Simulation summary

| Formula | Symmetry | Functional | Softest optical mode frequency at q = 0 (negative if unstable) [cm⁻¹] |
|---|---|---|---|
| In$_{5}$P$_{2}$As$_{2}$Sb | Cm | MACE-MPA-0 (machine-learned potential) | 46.12 |